compound, case, functional, remark, result
bare W(110), "reaction Hf(NMe2)4 → C8H23HfN4* + H* (by C-H scission; Hf(NMe2)4 = tetrakis(dimethylamido)hafnium) at a full inhibitor layer of pinacolborane (bound by HBpin → BC6H12O2* + ½ H2; 2.7 per nm²), 1.48 nm² cell, gas at 10 Pa", transition-state theory on optB88-vdW//r2SCAN+rVV10, "not checked against measurements; a product has no bond to the surface, and might desorb; with estimated vibrations", log10 of the backward rate constant (s⁻¹) at 250 °C -0.5
bare Cu(111), "reaction [C6H6N]* + Ru(EtCp)(dmpd) → dmpd* + [C6H6N]Ru(EtCp) (Ru(EtCp)(dmpd) = (2,4-dimethylpentadienyl)(ethylcyclopentadienyl)ruthenium) at a full inhibitor layer of aniline (bound by aniline → C6H6N* + ½ H2; 5.4 per nm²), less one molecule per cell,, 1.48 nm² cell, gas at 10 Pa", transition-state theory on r2SCAN+rVV10, "not checked against measurements; a higher saddle may lie on the way; a surface atom is drawn up, over an unknown barrier; no saddle was found; the products lie above the transition state; with estimated vibrations", "log10(net TOF / s⁻¹) at 150 °C, without competing reactions -52.4; log10(net TOF / s⁻¹) at 250 °C, without competing reactions -42.1; log10(net TOF / s⁻¹) at 350 °C, without competing reactions -35.1"
a-HfO2 slab with 6.7 surface OH per nm², "reaction C8H17S* + H2O → OctSH + OH* at a full inhibitor layer of 1-octanethiol (bound by OctSH + OH* → C8H17S* + H2O; 4.2 per nm²), in-plane cell area 1.19 nm², pressure of the gas 10 Pa", transition-state theory on rev-vdW-DF2//r2SCAN+rVV10, r2SCAN+rVV10 missed its lab check on layers' densities and losses; one patch of a glass that a learned potential made; the loss may only thin the layer, "log10(net TOF / s⁻¹) at 150 °C, without competing reactions 2.5; log10(net TOF / s⁻¹) at 250 °C, without competing reactions 2.5; log10(net TOF / s⁻¹) at 350 °C, without competing reactions 2.2; log10(net TOF / s⁻¹) at 450 °C, without competing reactions 2.0"
pristine TiN(100), "reaction [C6H6N]* + TiI4 → I* + [C6H6N]TiI3* at a full inhibitor layer of aniline (bound by aniline → C6H6N* + ½ H2; 4.5 per nm²), in-plane cell area 1.78 nm², pressure of the gas 10 Pa", transition-state theory on r2SCAN+rVV10, "not checked against measurements; a higher saddle may lie on the way; a product has no bond to the surface, and might desorb; from a constrained structure, not a true saddle; other bonds change too; the product can fall back, so it assumes a further step that takes 1 s; with estimated vibrations", "log10(net TOF / s⁻¹) at 250 °C, without competing reactions -17.9; log10(net TOF / s⁻¹) at 400 °C, without competing reactions -15.3; log10(net TOF / s⁻¹) at 550 °C, without competing reactions -14.9"
methylated amorphous SiO2 with 2.8 Si-CH3/nm² and 1.4 OH/nm² (model of SiOCH), "reaction O-H* + Ir(MeCp)(chd) → O-Ir(chd)* + MeCpH (Ir(MeCp)(chd) = (1,3-cyclohexadiene)(methylcyclopentadienyl)iridium) at a full inhibitor layer of (dimethylamino)trimethylsilane (bound by SiMe3(NMe2) + H* → SiC3H9* + C2H7N; 0.7 per nm²), 1.45 nm² of surface per supercell", rev-vdW-DF2//r2SCAN+rVV10, not checked against measurements; one patch of a glass that a learned potential made; the slab may have a lower form, "ΔETS (vs. separated reactants) 1.23 eV; activation energy Ea referenced to the adsorbed state 1.85 eV; change in transition-state energy on inhibition, inhibited minus uninhibited, most favourable site on each surface 0.45 eV; adsorbed-product state energy with respect to the isolated reactants 0.54 eV; energy of the separated products relative to the separated reactants 1.68 eV"
bare Ru(0001), "reaction RuO4 → RuO3* + O* at a full inhibitor layer of 1-hexyne (bound by BuCCH → C6H9* + ½ H2; 6.3 per nm²), 1.57 nm² cell, gas at 10 Pa", transition-state theory on optB88-vdW//r2SCAN+rVV10, "not checked against measurements; a higher saddle may lie on the way; from a constrained structure, not a true saddle; its electronic state is in doubt; other bonds change too; the adsorbed precursor is ionized, so this holds only at about one per cell; the top may be a constrained point on the way into the layer; the top of the way in, as none of the reaction's own was located; with estimated vibrations", "log10(net TOF / s⁻¹) at 150 °C, without competing reactions -24.5; log10(net TOF / s⁻¹) at 250 °C, without competing reactions -19.7; log10(net TOF / s⁻¹) at 350 °C, without competing reactions -16.4"